DFT results

[PBE0-D3(BJ)//ωB97X-D3(BJ)] dissociative ionization of gas-phase SnH2(CF3) by electron impact to give SnH(CF3)⁺ + H + 2e⁻ (remark: not checked against measurements): thermochemical onset at 0 K = 10.72 eV
[DFT (r2SCAN)] BN (F-43m), slip by 1/2[1-10] on (111), in the shuffle set, under 2% tensile biaxial strain in the plane (remark: not checked against measurements): unstable stacking fault energy γ_usf with in-plane relaxation also allowed = 7065 mJ/m², fraction of the full slip at which the generalized stacking fault energy peaks, also relaxed laterally = 0.5
[DFT (r2SCAN)] N-vacancy defect near the interface between Si4O5N2 and Si(001), 0.4 Å into the a-Si4O5N2 layer from interface 1, bonded to 3 Si, E_F at E_V(Si), reference: N2 molecules (remark: one site in one model; not checked against measurements): formation energy, charge state 0 = 3.97 eV, formation energy, charge state -1 = 4.94 eV
[DFT (r2SCAN)] SiC (carborundum) (F-43m), intrinsic SF on (111), 3% compressive strain normal to the plane, including the work done against the constant normal stress: expansion normal to the fault plane = 0.015 Å, electron potential-energy step across the fault, towards the cation face = 0.341 eV
[PBEsol on r2SCAN+rVV10 geometries] unsupported 8-cation-layer slab model of the (10-10) surface of α-Al2O3 (corundum, R-3c), indexed on a 4.8 × 4.8 × 13.0 Å cell, 2×1 cell, bare, doped with 1 Y for Al per 123 Å² cell, dopants in the middle layers (remark: not checked against measurements): solution energy (taking up bixbyite Y2O3 and giving off corundum) = 1.492 eV per Y, absolute difference in vacuum-level step between the doped and undoped films = 0.03 eV
[B3LYP-D4/C-PCM] fourth intermediate in the aqueous cleavage of the Si-O bond of SiF3-OSi(OH)3 (a cluster model of SiO2) by water (helped by NH3), 3 further explicit waters, etchant at 1 mol/L, associative path; at this point: adduct: Si–O_LG distance (LG: leaving group) = 2.005 Å
[RPBE on rescaled r2SCAN geometries] RhAl (rhodium aluminide) (Pm-3m), freestanding nanowire (growth direction [100], diameter 0.58 nm), 6 atoms per unit cell, composition Al3Rh3, T = 300 K, transport along the wire axis (remark: not checked against measurements): ballistic conductance G with a rigid -0.2 eV shift of the Fermi level = 3.80 G₀, ballistic conductance G with a rigid -0.1 eV shift of the Fermi level = 3.08 G₀, ballistic conductance G with a rigid +0.1 eV shift of the Fermi level = 3.43 G₀, ballistic conductance G with a rigid +0.2 eV shift of the Fermi level = 3.01 G₀
[RPBE] CrB-type ZrAl (Cmcm) (remark: not checked against measurements): dimensionless electron–phonon coupling λ_el-ph = 0.475, a-axis transport EPC constant = 0.657, transport electron-phonon coupling constant λ_tr along b = 0.494, λ_tr along the c axis = 0.483, ω_log = 15.1 meV
[r2SCAN ΔSCF on r2SCAN+rVV10 geometries] bare (100)-oriented silicon surface with asymmetric dimers in a primitive (2×2) pattern, surface Si atom (bonded to 3 Si, and to Sn of the adsorbate; 0.3 Å below the adsorbate-free surface's top heavy atom) beside reacted SnCl4 (split into Cl2Sn (on Si) and 2 × Cl (on Si)), coverage 0.85 × 10¹⁴ cm⁻² (remark: its lab check passed, but had no case like this; other products may be lower): BE(Si 2p3/2) relative to E_vac of the surface prior to adsorption (single-line experimental calibration) = 104.38 eV, ΔE_B(Si 2p3/2) relative to the substrate line = 0.13 eV, Si 2p3/2 initial-state shift vs. the substrate line = 0.20 eV, final-state contribution to the Si 2p3/2 core-level shift relative to the substrate peak = -0.07 eV
[DFT (r2SCAN)] amorphous In-Ga-Zn-O (In:Ga:Zn = 2:1:2), Zn atom (bonded to 4 O at 1.93 to 2.06 Å), pristine, quenched model 4 (remark: such values missed their lab check; a learned potential made the glass): ⁶⁷Zn quadrupolar coupling constant C_Q = 22.5 MHz, η_Q = 0.30
[DFT (r2SCAN)] amorphous ternary oxide containing indium and zinc in a mole ratio of 1 to 3, O atom (bonded to 1 In and 3 Zn; 3.05 Å from the defect) (the higher in coupling of 2 such) at an O vacancy (charge 0; the missing O was bonded to 1 In and 3 Zn; nearest metals Zn at 1.4 Å, Zn at 1.8 Å, In at 2.0 Å, Zn at 2.5 Å and Zn at 3.1 Å) (remark: such values missed their lab check; a learned potential made the glass; the structure isn't a minimum in HSE06): nuclear quadrupole coupling constant C_Q of ¹⁷O = 2.07 MHz, η_Q = 0.54
[ωB97M-V//r2SCAN+rVV10] amorphous MoO3 slab with a surface OH density of 4.1 per nm², modeling the native oxide on molybdenum, reaction O-H* + HfCl4 → O-HfCl3* + HCl at a full inhibitor layer of acetic acid (bound by AcOH + OH* → C2H3O2* + H2O; 4.1 per nm²), less one molecule per cell,, 1.46 nm² of surface per supercell (remark: not checked against measurements; a structure isn't fully relaxed; from a constrained structure, not a true saddle; one patch of a glass that a learned potential made; the reference layer relaxed to a lower form; the true top may be higher): E_TS − E(separated reactants) = -0.68 eV, activation barrier relative to the adsorbed state = 0.49 eV, TS energy on the inhibited surface relative to that on the uninhibited surface, each at its best site = -0.24 eV
[DFT (r2SCAN)] Cl in hcp Ru at the symmetric tilt grain boundary with boundary plane (10-11) and rotation axis [1-210], area per solute atom of 0.66 nm² (remark: only its sign was checked against measurements): Rice-Wang change in work of separation per solute atom, solute at its most stable site on either fracture surface (negative if embrittling) = -5.86 eV, change in ideal work of separation per area, solute in its most stable free-surface site on either side = -1.43 J m-2
[harmonic transition-state theory on rev-vdW-DF2] the reaction Ir(CH3C(O)CC(CH3)O)* → Ir* + CH3C(O)CC(CH3)O* on Ir(111) (remark: this method missed its lab check on barriers): log10(k_f/s⁻¹) at 200 °C = 3.7, log10(k_f/s⁻¹) at 300 °C = 5.5, log10(k_f/s⁻¹) at 400 °C = 6.7, log₁₀(k_−1/s⁻¹), reverse step, per site with θ = 1 for each reacting adsorbate, T = 300 °C = 7.7
[hybrid DFT (HSE06)] bixbyite diindium trioxide, substitutional Cu impurity at the In site, charge +1, spin 3/2, on the In site with 6 O at a mean 2.18 Å, about C1 symmetry, nucleus: O with 1 Cu at 2.08 Å and 3 In at 2.16 to 2.22 Å, 2.08 Å from the atom with the most spin (remark: the ground state is unsure): ¹⁷O A_iso = -14.4 MHz, ¹⁷O anisotropic HFCC A_aniso (A∥ = A_iso + 2A_aniso) = -8.85 MHz, quadrupolar coupling constant χ of oxygen-17 = -2.92 MHz, quadrupolar asymmetry parameter η_Q = 0.51, integrated spin magnetization in the atom's Voronoi volume = 0.152 electrons, spin-up minus spin-down s occupation in the atom's PAW sphere = 0.006 electrons
[r2SCAN+rVV10] α-PbO2-type TiO2 co-doped with 1 In on Ti sites and 1 F on O sites in 8 formula units, lowest in energy of the arrangements tried, cell shape and volume relaxed, space group P1 (remark: not checked against measurements; the α-PbO2-type cell's phonons weren't tested): average Ti–ligand bond length = 1.934 Å, effective number of nearest neighbors around Ti = 5.4, average In–ligand bond length = 2.115 Å, effective number of nearest neighbors around In = 5.8